Computed values

Within LAK on r2SCAN geometries, a Zn atom (bonded to 5 O; 3.97 Å from the defect) at interstitial H (charge -1; as a hydroxyl; nearest metals Ga at 2.3 Å, Ga at 2.4 Å, Ga at 3.0 Å, Ga at 3.0 Å and Ga at 3.1 Å) in amorphous InGaZnO4 of low density (5.53 g/cm³) (remark: such values missed their lab check; a learned potential made the glass; metals trap two of the electrons, and in HSE06 such forms are almost never as stable as charge +1; includes a lasting rearrangement of the glass; the sign means little, as η is near 1) is found to have a quadrupole coupling C_Q of ⁶⁷Zn of 11.5 MHz.